{"compound": "ScMg2Rh4In", "space_group": "P4/mmm, tetragonal", "method": "r2SCAN", "ΔE_f [eV/atom]": -0.73}
{"compound": "Pd2Au5Zn5", "space_group": "C2/m", "method": "r2SCAN", "Pd 4d PDOS at E_F (states/eV/Pd atom)": 0.25, "Au 5d PDOS at E_F (states/eV/Au atom)": 0.079, "Zn 3d PDOS at E_F (states/eV/Zn atom)": 0.006}
{"compound": "Bi2Cu2O2TeSe", "space_group": "P4mm", "method": "r2SCAN", "2p-projected electron count per O site in the occupied bands": 4.8, "DOS-weighted average of E − E_VBM over occupied O 2p states [eV]": -4.88, "5s-projected electron count per Te site in the occupied bands": 1.8, "DOS-weighted average of E − E_VBM over occupied Te 5s states [eV]": -11.62, "5p-projected electron count per Te site in the occupied bands": 4.7, "DOS-weighted average of E − E_VBM over occupied Te 5p states [eV]": -3.12}
{"compound": "Mg2AtBr3", "space_group": "P-3m1", "method": "r2SCAN+rVV10 shifted to the HSE06 gap", "refractive index perpendicular to the c axis at 589 nm": 2.00, "real part of the refractive index for E ∥ c at 589 nm": 1.98}
{"compound": "Fe2CoRh", "space_group": "P4/mmm", "method": "r2SCAN", "volume-normalised absorption cross-section of a small spherical particle in water over 400–700 nm [μm²/μm³]": 10, "volume-normalised absorption cross-section of a small spherical particle in water over 700–1350 nm [μm²/μm³]": 5.6}
{"compound": "SrCo4As12", "space_group": "Im-3, cubic", "method": "HSE06", "theoretical spin-resolved band gap (one channel) [eV]": 0.84}
{"compound": "CsPF6", "space_group": "R-3m, rhombohedral", "method": "r2SCAN", "electron effective mass for density of states calculations [m0]": 0.57, "effective density of states for electrons at T = 300 K [cm⁻³]": 1.1e+19, "energy separation to the next conduction band [eV]": 2.06, "m_h* [m0]": 12, "density of states effective mass of holes [m0]": 16, "valence-band effective DOS at 300 K [cm⁻³]": 1.7e+21}
{"compound": "Hf3TiO8", "space_group": "P-1, triclinic", "method": "r2SCAN", "elastic stiffness constant C11 [GPa]": 334, "elastic stiffness constant C12 [GPa]": 84.3, "elastic stiffness constant C13 [GPa]": 164, "elastic stiffness constant C22 [GPa]": 266, "elastic stiffness constant C23 [GPa]": 173, "elastic stiffness constant C33 [GPa]": 399}
{"compound": "(NH4)2HAsO4", "space_group": "P21/c, monoclinic", "method": "r2SCAN+rVV10", "arsenic electric field gradient (V_zz) [×10²¹ V/m²]": 7.24, "asymmetry parameter η of the As EFG tensor": 0.23, "size of the As NMR quadrupolar coupling C_Q [MHz]": 54.4, "highest As NQR frequency [MHz]": 27.5}
{"compound": "Y2Pd4ZnSn3", "space_group": "P-4m2, tetragonal", "method": "r2SCAN", "interband imaginary permittivity ε″ at 0.5 eV": 93, "interband imaginary permittivity ε″ at 0.75 eV": 42, "interband imaginary permittivity ε″ at 1 eV": 27, "interband imaginary permittivity ε″ at 1.25 eV": 18, "interband imaginary permittivity ε″ at 1.5 eV": 13, "interband imaginary permittivity ε″ at 2 eV": 8.6}
{"compound": "Y3Ru2Ir", "space_group": "P4/mmm, tetragonal", "method": "r2SCAN", "real permittivity ε′ at 633 nm": -2.8, "Im(ε) at 633 nm": 11}
{"compound": "Ta3WSeS7", "space_group": "R3m, rhombohedral", "method": "r2SCAN+rVV10", "theoretical band gap including spin-orbit coupling [eV]": 0.00}